First-principles data

## Sc4SiTe3 (P2/c), Se dopant on a Te site (site 1 of 3), 1 of 12 replaced
r²SCAN results
substitution energy: -0.95 eV